compound  symmetry  case  theory  remark  isotropic hyperfine parameter a for ²⁷Al [MHz]  axial part b of the aluminum-27 hyperfine interaction (A∥ = A_iso + 2b) [MHz]
wurtzite aluminium nitride  P63mc  Ti_Al, charge -1, spin 1, about C3v symmetry, nucleus: Al with 4 N at 1.89 to 1.93 Å, 4.73 Å from the atom with the most spin  DD-PBE0 on HSE06 geometries  the isotropic part lacks core polarization  -0.79  0.06
θ-Al2O3  C2/m  Si on Al's site, charge 0, spin 1/2, on the Al site with 4 O at a mean 1.77 Å, about C1 symmetry, nucleus: Al with 6 O at 1.82 to 2.01 Å, 3.28 Å from the atom with the most spin  DD-PBE0 on HSE06 geometries  this charge is never the stable one; the isotropic part lacks core polarization  78.2  3.75